Relaxed structures from a DFT study of these cases:
- an O vacancy with added 2 H near the interface of Hf0.5Zr0.5O2/SiO2 on Si(001)
- an O vacancy near the interface of Hf0.5Zr0.5O2/SiO2 on Si(001)

They can include metastable forms and reference structures, such as a clean host or a free molecule. Learned potentials proposed many of the starting structures, and made any amorphous part.

A periodic cell (H6Hf17O129Si122Zr16, charge +2), relaxed in r2SCAN:
290
Lattice="10.8885 0 0 0 10.8885 0 1.0861 -0.355 38.0228" pbc="T T T"
O 2.858 2.741 0.095
O 8.323 8.116 0.164
Si 4.032 3.869 0.291
Si 9.454 9.282 0.286
Si 1.601 1.744 0.408
Si 2.003 7.065 0.41
Si 4.102 9.395 0.422
Si 7.205 6.979 0.495
Si 7.509 1.811 0.589
Si 9.179 3.583 0.607
Si 2.825 0.061 1.613
Si 0.235 8.159 1.561
Si 8.472 0.025 1.73
Si 5.666 2.789 1.659
Si 3.026 5.467 1.735
Si 5.632 8.198 1.741
Si 0.105 2.768 1.846
Si 8.307 5.392 1.797
Si 4.264 1.384 2.983
Si 9.777 6.798 3.008
Si 1.528 9.543 3.008
Si 1.556 4.158 3.079
Si 4.345 6.808 3.136
Si 7.026 9.572 3.058
Si 9.786 1.301 3.197
Si 6.924 4.111 3.162
Si 5.62 0.028 4.391
Si 2.922 2.739 4.388
Si 8.345 2.709 4.443
Si 0.206 5.49 4.449
Si 2.909 8.192 4.391
Si 8.396 8.167 4.381
Si 5.642 5.468 4.544
Si 0.251 10.841 4.504
Si 1.6 1.372 5.802
Si 6.976 1.364 5.787
Si 4.246 4.081 5.813
Si 9.725 4.091 5.785
Si 1.562 6.847 5.789
Si 7.051 6.836 5.818
Si 4.277 9.543 5.774
Si 9.727 9.498 5.805
Si 8.351 -0.005 7.122
Si 0.203 2.726 7.143
Si 5.63 2.726 7.15
Si 2.898 5.468 7.143
Si 5.65 8.189 7.149
Si 2.942 0.014 7.173
Si 8.384 5.446 7.176
Si 11.086 8.157 7.174
Si 4.304 1.375 8.537
Si 9.706 1.355 8.487
Si 1.551 4.11 8.505
Si 6.993 4.076 8.514
Si 4.28 6.804 8.501
Si 1.559 9.525 8.516
Si 7.015 9.546 8.515
Si 9.737 6.802 8.55
Si 11.044 -0.023 9.847
Si 5.679 0.019 9.886
Si 8.341 2.696 9.87
Si 2.94 2.775 9.852
Si 5.629 5.436 9.87
Si 11.085 5.432 9.903
Si 2.934 8.168 9.872
Si 8.357 8.174 9.884
Si 1.547 1.376 11.101
Si 9.681 4.064 11.223
Si 1.571 6.805 11.239
Si 6.974 6.809 11.219
Si 4.333 9.527 11.212
Si 7.013 1.353 11.306
Si 4.3 4.093 11.289
Si 9.692 9.532 11.28
Si 2.943 0.069 12.427
Si 11.064 2.649 12.488
Si 8.309 5.443 12.571
Si 2.948 5.494 12.631
Si 5.666 8.168 12.632
Si 11.088 8.159 12.59
Si 8.317 -0.045 12.714
Si 5.657 2.718 12.678
Si 1.536 4.031 13.791
Si 1.643 9.583 13.774
Si 9.697 6.789 13.922
Si 4.266 1.292 13.953
Si 9.766 1.31 13.969
Si 6.986 4.123 14.047
Si 4.249 6.901 14.052
Si 6.977 9.47 14.155
Si 2.623 2.47 15.127
Si 10.903 5.184 15.095
Si 0.537 0.153 15.201
Si 8.703 2.979 15.196
Si 3.276 8.742 15.22
Si 5.078 10.378 15.258
Si 5.82 5.761 15.353
Si 8.199 7.823 15.429
O 1.541 1.361 15.649
O 9.816 4.086 15.744
O 7.029 6.755 15.849
H 0.767 5.853 16.184
O 8.1 2.222 16.529
O 3.076 3.147 16.549
O 11.232 10.24 16.64
H 5.348 -0.09 16.666
O 2.498 8.58 16.704
O 5.034 5.397 16.758
O 8.938 8.125 16.895
Si 1.332 9.324 17.55
Si 7.792 2.748 18.01
Si 2.509 3.331 18.041
O 6.427 3.604 17.993
O 1.011 4.011 18.041
O 9.973 5.935 18.043
Si 9.784 7.539 18.131
Si 5.219 4.662 18.167
O 11.231 8.249 18.281
O 9.162 3.479 18.538
Si 10.446 4.489 18.598
O 3.759 4.155 18.722
O 2.087 10.185 18.724
O 2.344 1.94 18.845
O 7.381 1.529 18.973
O 5.816 5.628 19.349
O 8.958 7.821 19.557
Si 2.014 0.608 19.664
O 6.329 10.142 19.936
O 8.868 -0.089 20.244
Si 7.349 0.506 20.182
O 11.354 0.669 20.218
O 10.704 4.679 20.208
Si 6.292 5.311 20.854
O 2.941 0.545 20.996
Si 10.224 -0.061 21.063
H 9.746 2.626 21.088
Si 9.128 8.168 21.102
O 7.789 4.767 21.179
Hf 5.839 8.868 21.316
O 10.423 9.17 21.34
O 5.241 4.247 21.528
O 6.283 6.797 21.544
O 7.121 1.183 21.631
H 9.184 2.513 21.587
Zr 9.718 4.812 21.826
O 3.151 5.788 21.777
O 7.827 8.742 21.945
O 3.997 8.302 21.961
O 9.414 6.853 22.054
O 2.819 3.164 22.306
Si 3.847 4.414 22.294
O 1.395 7.688 22.312
Si 2.896 7.22 22.473
O 10.305 0.329 22.627
O 5.324 10.334 22.611
Hf 3.065 1.092 22.879
O 11.251 4.787 23.175
Zr 11.474 9.252 23.345
Zr 7.564 6.769 23.377
O 2.385 10.004 23.357
Hf 6.579 0.892 23.524
O 4.894 1.976 23.577
O 1.347 1.806 23.698
O 6.458 5.121 23.832
O 8.501 2.128 23.934
O 3.818 4.631 23.948
O 8.849 5.035 23.944
O 3.307 7.253 24.126
O 5.86 7.697 24.108
Hf 1.792 3.823 24.246
Zr 4.379 9.254 24.177
Hf 10.361 1.474 24.482
O 8.756 7.535 24.835
O 11.466 7.841 24.824
Zr 10.438 6.032 24.888
O 6.184 10.226 24.899
O 3.64 0.374 25.03
Zr 7.517 3.707 25.026
Hf 5.032 5.978 25.039
O 10.747 10.467 24.962
O 11.003 3.211 25.421
O 6.637 1.744 25.487
O 1.443 5.509 25.496
Zr 4.575 2.254 25.724
O 2.704 2.971 25.919
O 5.596 4.066 25.95
Hf 2.19 7.343 26.133
O 3.729 8.829 26.104
O 6.749 6.289 26.336
O 8.525 9.805 26.487
O 3.806 6.091 26.597
O 9.825 6.05 26.743
Zr 6.73 -0.24 26.807
O 9.839 1.405 26.846
O 1.395 0.793 26.922
O 8.039 3.786 26.917
Hf 8.287 7.664 26.852
O 1.331 9.133 26.985
Hf 10.446 10.265 26.981
Zr 2.983 10.53 26.984
O 4.733 0.912 27.325
Hf 1.004 2.74 27.304
O 6.519 8.788 27.611
Zr 6.552 4.959 27.949
O 9.99 8.212 27.942
O 7.281 1.147 28.196
O 1.942 6.906 28.158
O 10.396 3.896 28.257
Hf 8.89 2.447 28.375
O 2.326 3.795 28.38
O 4.959 3.709 28.494
Zr 3.427 5.514 28.612
O 8.062 6.265 28.609
Hf 9.956 5.811 28.865
O 5.28 6.423 28.934
O 2.778 9.784 28.974
O 10.645 10.437 28.999
Zr 0.867 8.555 29.101
Zr 5.641 1.924 29.27
O 0.953 1.924 29.392
O 7.379 3.49 29.409
Hf 5.817 8.362 29.489
O 5.454 10.504 29.673
O 3.766 1.54 29.917
O 11.007 6.982 30.133
O 9.288 1.892 30.282
Hf 2.391 2.994 30.304
O 2.904 5.114 30.461
O 7.435 8.244 30.454
Hf 3.669 10.404 30.608
Zr 10.926 0.556 30.727
O 9.6 4.699 30.778
O 4.439 8.507 30.954
O 0.911 9.384 31.005
O 5.869 2.569 31.289
Zr 7.96 3.283 31.474
O 2.022 0.905 31.657
O 1.065 3.678 31.737
Si 10.606 4.525 32.034
Si 7.741 8.434 32.034
O 3.533 3.389 32.141
O 7.089 4.987 32.11
O 2.422 7.243 32.341
O 9.198 7.866 32.297
Hf 11.184 7.905 32.291
O 9.897 0.17 32.398
O 7.494 9.987 32.38
Si 4.876 2.632 32.596
Zr 2.554 5.203 32.604
O 7.803 1.734 32.671
O 11.257 5.844 32.677
O 6.517 7.628 32.831
O 3.242 9.87 32.756
O 4.327 1.127 32.919
Si 8.407 0.284 33.026
O 4.748 5.977 33.03
Si 2.802 0.513 33.069
O 9.753 3.631 33.117
Hf 4.079 7.985 33.07
Si 6.402 5.971 33.171
O 5.47 3.354 33.922
O 11.197 8.779 34.034
O 1.957 0.816 34.366
O 2.443 5.25 34.535
O 8.238 0.105 34.632
O 7.219 5.855 34.565
Si 9.989 3.467 34.803
O 3.426 7.65 34.899
O 11.518 2.907 35.1
O 8.781 2.542 35.297
O 9.662 4.95 35.33
O 9.265 7.501 35.305
O 3.494 2.587 35.358
Si 1.969 1.989 35.513
Si 5.121 2.842 35.468
Si 10.746 8.19 35.477
O 6.196 1.607 35.595
Si 8.504 6.089 35.558
Si 2.446 6.507 35.571
Si 7.807 1.283 35.661
O 11.825 7.03 35.8
O 5.442 3.851 36.698
O 10.805 9.269 36.703
O 1.878 1.297 36.963
O 2.863 5.922 37.012
O 7.878 6.01 37.044
O 8.17 0.825 37.144
H 5.832 9.606 37.226
H 10.724 3.626 37.279
O 4.101 7.906 37.961

A periodic cell (H6Hf17O129Si122Zr16, charge +2), relaxed in r2SCAN:
290
Lattice="10.8885 0 0 0 10.8885 0 1.0861 -0.355 38.0228" pbc="T T T"
O 2.86 2.749 0.098
O 8.323 8.124 0.16
Si 4.035 3.874 0.291
Si 9.457 9.288 0.28
Si 1.605 1.749 0.409
Si 2.005 7.07 0.411
Si 4.103 9.401 0.42
Si 7.208 6.984 0.491
Si 7.513 1.816 0.587
Si 9.183 3.59 0.605
Si 2.828 0.067 1.614
Si 0.236 8.167 1.558
Si 8.477 0.032 1.728
Si 5.67 2.795 1.658
Si 3.031 5.473 1.735
Si 5.635 8.204 1.738
Si 0.108 2.776 1.844
Si 8.311 5.4 1.794
Si 4.267 1.393 2.982
Si 9.779 6.808 3.007
Si 1.529 9.551 3.006
Si 1.557 4.167 3.079
Si 4.348 6.817 3.136
Si 7.027 9.581 3.055
Si 9.787 1.31 3.196
Si 6.926 4.12 3.159
Si 5.622 0.038 4.39
Si 2.924 2.748 4.387
Si 8.346 2.721 4.441
Si 0.208 5.501 4.447
Si 2.91 8.202 4.39
Si 8.397 8.177 4.38
Si 0.253 -0.038 4.502
Si 5.646 5.477 4.543
Si 1.601 1.383 5.801
Si 6.976 1.378 5.784
Si 4.248 4.091 5.811
Si 9.725 4.104 5.783
Si 7.052 6.847 5.817
Si 1.563 6.859 5.788
Si 9.729 9.51 5.804
Si 4.277 9.555 5.772
Si 8.352 0.011 7.118
Si 0.203 2.739 7.14
Si 2.902 5.482 7.139
Si 5.65 8.2 7.146
Si 2.941 0.025 7.174
Si 5.63 2.736 7.151
Si 8.385 5.459 7.177
Si 11.086 8.17 7.174
Si 4.303 1.386 8.54
Si 9.706 1.371 8.486
Si 1.553 4.124 8.497
Si 6.991 4.091 8.514
Si 4.279 6.82 8.502
Si 1.558 9.538 8.519
Si 7.014 9.562 8.507
Si 9.736 6.818 8.551
Si 11.043 -0.006 9.848
Si 2.936 2.791 9.849
Si 5.676 0.023 9.886
Si 8.339 2.711 9.869
Si 11.094 5.449 9.896
Si 5.628 5.453 9.87
Si 2.934 8.182 9.878
Si 8.355 8.198 9.88
Si 1.546 1.393 11.103
Si 9.688 4.086 11.209
Si 1.572 6.819 11.246
Si 6.967 6.84 11.213
Si 4.333 9.535 11.226
Si 7.01 1.36 11.299
Si 4.292 4.114 11.285
Si 9.69 9.551 11.282
Si 2.945 0.089 12.43
Si 11.056 2.668 12.484
Si 8.331 5.491 12.539
Si 2.948 5.511 12.646
Si 11.087 8.18 12.592
Si 8.31 -0.032 12.718
Si 5.649 2.729 12.657
Si 5.656 8.169 12.66
Si 1.524 4.047 13.79
Si 1.645 9.601 13.773
Si 9.694 6.825 13.935
Si 4.262 1.318 13.958
Si 9.756 1.333 13.967
Si 7.001 4.158 13.964
Si 4.241 6.899 14.104
Si 6.972 9.484 14.169
Si 2.606 2.486 15.128
Si 8.685 3.034 15.147
Si 10.899 5.212 15.096
Si 0.522 0.169 15.191
Si 3.266 8.773 15.244
Si 5.856 5.723 15.34
Si 5.074 10.403 15.262
Si 8.188 7.842 15.461
O 1.536 1.364 15.656
O 9.799 4.118 15.726
O 7.026 6.752 15.85
H 0.752 5.872 16.197
O 7.979 2.343 16.463
O 3.047 3.18 16.544
O 11.175 10.243 16.613
H 5.346 -0.061 16.67
O 2.49 8.655 16.73
O 5.194 5.189 16.75
O 8.882 8.139 16.947
Si 1.274 9.353 17.554
Si 7.813 2.704 18.003
Si 2.479 3.354 18.037
O 0.988 4.043 18.039
O 9.92 5.95 18.075
Si 5.239 4.554 18.211
Si 9.749 7.558 18.18
O 6.358 3.37 18.283
O 11.213 8.232 18.251
O 9.153 3.483 18.506
Si 10.424 4.51 18.611
O 3.736 4.164 18.726
O 1.944 10.241 18.748
O 7.674 1.317 18.834
O 2.337 1.961 18.833
O 5.84 5.57 19.347
O 8.974 7.874 19.621
Si 1.828 0.681 19.653
O 6.41 10.114 19.949
O 11.125 0.877 20.026
Si 7.291 0.555 20.159
O 10.685 4.67 20.218
Si 6.315 5.204 20.846
O 8.663 0.205 20.949
O 2.664 0.583 21.042
O 7.771 4.558 21.143
Si 10.076 0.949 21.221
H 6.08 2.333 21.172
Si 9.185 8.107 21.201
Hf 5.921 8.762 21.292
O 6.595 1.527 21.359
H 9.727 2.421 21.377
O 5.243 4.103 21.492
O 6.288 6.664 21.562
O 10.349 9.088 21.608
Zr 9.697 4.635 21.836
O 3.26 5.767 21.762
O 9.344 6.67 22.035
O 4.08 8.278 21.976
O 7.807 8.59 22.017
O 2.796 3.151 22.309
Si 3.86 4.362 22.295
O 1.478 7.664 22.269
Si 2.962 7.192 22.46
O 5.524 10.246 22.59
O 10.626 0.509 22.66
Hf 3.01 1.075 22.917
O 11.25 4.726 23.189
Zr 11.499 9.252 23.241
O 2.492 9.974 23.346
Zr 7.583 6.711 23.388
Hf 6.599 0.865 23.585
O 4.912 1.915 23.564
O 6.452 5.056 23.824
O 1.438 1.82 23.882
O 8.475 2.016 23.872
O 3.842 4.582 23.949
O 8.849 4.957 23.975
O 3.348 7.212 24.117
O 5.885 7.66 24.129
Zr 4.411 9.228 24.141
Hf 1.809 3.833 24.287
Hf 10.388 1.463 24.541
O 8.772 7.486 24.842
O 11.486 7.81 24.761
Zr 10.448 6.014 24.868
O 6.158 10.243 24.929
O 10.701 10.427 24.934
Zr 7.512 3.676 25.032
Hf 5.044 5.951 25.042
O 3.634 0.398 25.055
O 6.629 1.72 25.481
O 10.999 3.223 25.469
O 1.453 5.506 25.506
Zr 4.559 2.236 25.749
O 2.726 3.001 25.991
O 5.607 4.04 25.964
Hf 2.193 7.347 26.095
O 3.733 8.831 26.067
O 6.765 6.244 26.328
O 8.491 9.771 26.49
O 3.817 6.088 26.594
O 9.848 6.032 26.744
O 9.803 1.369 26.824
Hf 8.295 7.623 26.845
O 1.365 0.785 26.884
O 8.039 3.752 26.92
Zr 6.698 10.594 26.863
O 1.325 9.12 26.954
Hf 10.422 10.228 26.955
Zr 2.959 10.519 26.952
O 4.723 0.899 27.34
Hf 1.014 2.732 27.327
O 6.505 8.727 27.615
Zr 6.548 4.928 27.95
O 9.989 8.21 27.924
O 1.953 6.915 28.142
O 7.275 1.112 28.206
O 10.388 3.86 28.271
Hf 8.886 2.413 28.368
O 2.307 3.812 28.413
O 4.952 3.677 28.492
Zr 3.416 5.521 28.609
O 8.068 6.236 28.604
Hf 9.961 5.78 28.859
O 5.288 6.389 28.938
O 2.763 9.779 28.953
O 10.647 10.429 28.98
Zr 0.865 8.543 29.081
Zr 5.638 1.91 29.277
O 0.979 1.902 29.391
O 7.378 3.461 29.407
Hf 5.817 8.324 29.5
O 5.445 10.463 29.646
O 3.775 1.521 29.936
O 11.01 6.967 30.116
O 9.297 1.873 30.276
Hf 2.406 2.987 30.317
O 2.933 5.114 30.472
O 7.444 8.231 30.453
Hf 3.656 10.377 30.59
Zr 10.933 0.538 30.714
O 9.602 4.683 30.779
O 4.425 8.48 30.947
O 0.924 9.37 30.99
O 5.874 2.557 31.295
Zr 7.966 3.271 31.471
O 2.027 0.891 31.659
O 1.072 3.673 31.732
Si 10.611 4.516 32.033
Si 7.75 8.422 32.033
O 7.094 4.974 32.108
O 3.537 3.378 32.152
O 2.425 7.237 32.35
O 9.207 7.853 32.295
Hf 11.193 7.897 32.284
O 9.908 0.152 32.391
O 7.503 9.974 32.382
Si 4.883 2.622 32.604
Zr 2.561 5.197 32.606
O 7.817 1.721 32.666
O 11.262 5.837 32.672
O 6.523 7.616 32.826
O 3.254 9.861 32.751
O 4.336 1.12 32.936
Si 8.42 0.271 33.024
O 4.754 5.968 33.034
Si 2.813 0.503 33.068
O 9.762 3.622 33.117
Hf 4.085 7.976 33.073
Si 6.409 5.959 33.17
O 5.481 3.35 33.925
O 11.205 8.771 34.027
O 1.968 0.806 34.367
O 2.448 5.246 34.538
O 8.249 0.1 34.631
O 7.228 5.847 34.562
Si 9.998 3.461 34.803
O 3.433 7.646 34.902
O 11.527 2.9 35.099
O 8.789 2.537 35.296
O 9.671 4.946 35.329
O 9.272 7.497 35.3
O 3.502 2.582 35.36
Si 1.978 1.981 35.511
Si 5.129 2.838 35.469
Si 10.753 8.188 35.472
O 6.205 1.603 35.597
Si 8.513 6.084 35.555
Si 2.451 6.503 35.572
Si 7.816 1.278 35.66
O 11.831 7.03 35.8
O 5.449 3.849 36.698
O 10.809 9.269 36.695
O 1.884 1.293 36.964
O 2.867 5.922 37.015
O 7.886 6.01 37.041
O 8.179 0.822 37.144
H 5.832 9.612 37.224
H 10.729 3.633 37.277
O 4.102 7.912 37.961

A periodic cell (H6Hf17O129Si122Zr16, charge +2), relaxed in r2SCAN:
290
Lattice="10.8885 0 0 0 10.8885 0 1.0861 -0.355 38.0228" pbc="T T T"
O 2.868 2.724 0.093
O 8.337 8.099 0.155
Si 4.039 3.855 0.287
Si 9.459 9.276 0.275
Si 1.609 1.729 0.408
Si 2.011 7.064 0.404
Si 4.119 9.386 0.429
Si 7.21 6.973 0.492
Si 7.512 1.798 0.596
Si 9.186 3.57 0.614
Si 2.837 0.049 1.618
Si 0.245 8.156 1.557
Si 8.482 0.012 1.731
Si 5.674 2.781 1.666
Si 3.033 5.457 1.726
Si 0.117 2.755 1.848
Si 8.314 5.383 1.795
Si 5.646 8.189 1.75
Si 4.278 1.371 2.99
Si 9.791 6.787 3.006
Si 1.543 9.529 3.012
Si 1.571 4.144 3.08
Si 4.358 6.791 3.135
Si 7.043 9.559 3.067
Si 9.801 1.285 3.199
Si 6.938 4.099 3.167
Si 5.637 0.015 4.399
Si 2.938 2.726 4.394
Si 8.362 2.694 4.447
Si 0.223 5.477 4.449
Si 2.925 8.176 4.394
Si 8.415 8.152 4.388
Si 5.656 5.455 4.55
Si 0.267 10.827 4.51
Si 6.997 1.347 5.795
Si 1.619 1.356 5.809
Si 4.266 4.064 5.821
Si 9.746 4.074 5.789
Si 1.583 6.828 5.794
Si 7.071 6.819 5.825
Si 4.297 9.524 5.779
Si 9.75 9.481 5.814
Si 8.374 -0.023 7.132
Si 2.964 -0.005 7.18
Si 0.224 2.709 7.152
Si 5.654 2.709 7.159
Si 8.406 5.427 7.184
Si 2.92 5.451 7.153
Si 0.223 8.139 7.183
Si 5.673 8.172 7.158
Si 9.732 1.335 8.5
Si 4.332 1.353 8.544
Si 1.575 4.09 8.516
Si 7.019 4.055 8.526
Si 4.307 6.783 8.513
Si 1.587 9.504 8.527
Si 7.042 9.524 8.526
Si 9.764 6.78 8.558
Si 5.709 0 9.897
Si 11.072 -0.045 9.86
Si 8.368 2.675 9.886
Si 2.969 2.753 9.859
Si 5.659 5.415 9.884
Si 11.11 5.41 9.917
Si 2.965 8.148 9.886
Si 8.387 8.15 9.895
Si 1.579 1.354 11.111
Si 9.708 4.041 11.244
Si 7.012 6.782 11.235
Si 4.371 9.505 11.225
Si 7.045 1.329 11.325
Si 4.331 4.066 11.3
Si 1.6 6.782 11.251
Si 9.722 9.505 11.294
Si 2.979 0.048 12.435
Si 11.098 2.624 12.501
Si 8.339 5.416 12.603
Si 2.979 5.467 12.639
Si 5.715 8.148 12.645
Si 11.119 8.133 12.608
Si 8.352 -0.073 12.732
Si 5.689 2.696 12.697
Si 1.568 4.005 13.806
Si 1.685 9.556 13.779
Si 4.3 1.264 13.967
Si 9.812 1.275 13.982
Si 9.738 6.76 13.952
Si 4.297 6.87 14.046
Si 7.015 4.09 14.085
Si 7.027 9.439 14.188
Si 2.658 2.447 15.14
Si 10.934 5.145 15.126
Si 0.589 0.119 15.219
Si 8.741 2.93 15.217
Si 3.323 8.698 15.207
Si 5.114 10.346 15.27
Si 5.851 5.746 15.381
Si 8.255 7.788 15.481
O 1.581 1.336 15.672
O 9.841 4.049 15.764
O 7.07 6.728 15.876
H 0.784 5.804 16.23
O 8.163 2.146 16.55
O 3.106 3.149 16.552
H 5.368 -0.122 16.681
O 2.542 8.492 16.681
O 11.303 10.19 16.654
O 5.039 5.438 16.788
O 8.996 8.048 16.96
Si 1.411 9.263 17.546
O 6.463 3.608 17.87
Si 7.802 2.723 18.001
Si 2.557 3.3 18.054
O 1.045 3.946 18.094
Si 5.263 4.646 18.164
O 10.044 5.889 18.167
Si 9.862 7.495 18.202
O 11.31 8.214 18.313
O 9.168 3.439 18.559
O 3.811 4.127 18.733
Si 10.479 4.411 18.676
O 2.227 10.12 18.685
O 2.446 1.884 18.829
O 7.288 1.565 18.996
O 5.911 5.55 19.367
Si 2.039 0.548 19.602
O 9.08 7.834 19.642
O 11.312 0.561 19.928
O 6.252 10.107 19.884
O 8.804 10.693 20.015
Si 7.297 0.451 20.124
O 10.73 4.514 20.289
Si 10.15 -0.015 20.822
Si 6.346 5.295 20.895
O 2.786 0.511 21.04
Si 9.134 8.202 21.189
O 7.85 4.819 21.301
Hf 5.824 8.868 21.317
O 6.278 6.797 21.546
O 10.33 9.35 21.511
O 7.153 1.046 21.617
O 5.281 4.228 21.555
O 3.19 5.773 21.75
Zr 9.818 4.781 21.937
O 3.997 8.292 21.953
O 7.792 8.763 21.959
H 10.133 1.852 22.066
O 10.091 0.85 22.21
O 9.455 6.927 22.16
O 1.419 7.701 22.209
O 2.808 3.174 22.303
Si 3.869 4.399 22.292
Si 2.905 7.198 22.44
O 5.244 10.356 22.584
H 10.194 3.004 22.687
Hf 3.032 1.095 22.907
O 11.384 5.091 23.242
Zr 7.585 6.748 23.375
Zr 11.518 9.134 23.381
O 2.379 9.975 23.415
Hf 6.531 0.893 23.511
O 4.872 2.009 23.557
O 1.342 1.82 23.742
O 6.46 5.124 23.846
O 3.814 4.638 23.946
O 8.332 2.075 23.993
O 8.869 4.995 24.014
O 3.279 7.244 24.107
O 5.855 7.694 24.092
Hf 1.779 3.876 24.227
Zr 4.373 9.246 24.159
Hf 10.27 1.656 24.436
O 10.581 10.563 24.708
O 11.459 7.795 24.827
O 8.746 7.496 24.882
O 6.145 10.225 24.858
O 3.614 0.426 25.017
Zr 7.454 3.696 25.043
Hf 5.027 5.994 25.038
Zr 10.417 5.978 25.006
O 10.939 3.352 25.39
O 6.537 1.73 25.541
O 1.448 5.515 25.627
Zr 4.522 2.284 25.72
O 2.652 3.023 25.916
O 5.558 4.087 25.961
Hf 2.207 7.357 26.141
O 3.727 8.872 26.094
O 6.716 6.306 26.35
O 8.453 9.876 26.395
O 3.822 6.126 26.608
O 9.771 1.472 26.72
Zr 6.675 -0.209 26.77
O 1.318 0.843 26.81
Hf 10.399 10.328 26.834
O 8.004 3.811 26.926
O 9.822 6.094 26.879
Hf 8.247 7.713 26.864
O 1.29 9.189 26.876
Zr 2.922 10.575 26.938
O 4.643 0.962 27.337
Hf 0.98 2.792 27.285
O 6.497 8.813 27.604
O 9.94 8.4 27.816
Zr 6.509 4.993 27.958
O 7.228 1.143 28.196
O 2.002 7.041 28.175
Hf 8.836 2.424 28.337
O 10.347 3.859 28.265
O 2.28 3.858 28.375
O 4.919 3.747 28.52
Zr 3.397 5.574 28.627
O 7.993 6.32 28.642
Hf 9.846 5.728 28.939
O 2.677 9.868 28.935
O 10.598 10.543 28.877
O 5.249 6.454 28.955
Zr 11.661 8.611 29.007
O 0.954 1.946 29.349
Zr 5.592 1.944 29.257
O 7.364 3.505 29.397
Hf 5.793 8.399 29.48
O 5.391 10.521 29.644
O 3.733 1.57 29.93
O 10.924 7.003 30.024
O 9.254 1.899 30.255
Hf 2.365 3.027 30.289
O 7.413 8.315 30.447
O 2.857 5.145 30.463
Hf 3.602 10.422 30.571
Zr 10.883 0.576 30.659
O 9.566 4.671 30.82
O 4.387 8.531 30.925
O 11.697 9.396 30.927
O 5.85 2.556 31.284
Zr 7.924 3.273 31.47
O 1.972 0.909 31.632
O 1.045 3.674 31.744
Si 7.718 8.449 32.031
O 3.521 3.413 32.122
Si 10.589 4.512 32.067
O 7.056 4.981 32.106
O 2.386 7.261 32.322
O 9.168 7.85 32.275
Hf 11.152 7.925 32.258
O 9.883 0.176 32.358
O 7.48 9.989 32.423
Si 4.847 2.63 32.586
Zr 2.54 5.219 32.599
O 11.234 5.862 32.644
O 7.795 1.737 32.677
O 3.179 9.877 32.728
O 6.487 7.63 32.803
O 4.277 1.132 32.902
Si 8.414 0.29 33.029
Si 2.749 0.523 33.045
O 4.718 5.99 33.019
Hf 4.045 8.006 33.043
O 9.747 3.628 33.154
Si 6.375 5.977 33.161
O 5.451 3.341 33.913
O 11.163 8.783 34.005
O 1.922 0.83 34.352
O 2.417 5.261 34.528
O 8.28 0.125 34.638
O 7.2 5.869 34.553
Si 9.98 3.476 34.837
O 3.403 7.666 34.876
O 11.51 2.916 35.13
O 8.768 2.562 35.336
O 9.649 4.968 35.343
O 9.24 7.514 35.292
O 3.486 2.577 35.359
Si 1.96 1.985 35.518
Si 5.115 2.827 35.461
Si 10.724 8.2 35.459
O 6.195 1.593 35.582
Si 8.482 6.101 35.554
Si 2.428 6.523 35.558
Si 7.809 1.284 35.671
O 11.806 7.044 35.779
O 5.444 3.834 36.692
O 10.792 9.273 36.689
O 1.883 1.278 36.963
O 2.852 5.94 36.998
O 7.858 6.024 37.04
O 8.159 0.814 37.154
H 5.853 9.599 37.236
H 10.73 3.618 37.288
O 4.122 7.896 37.961
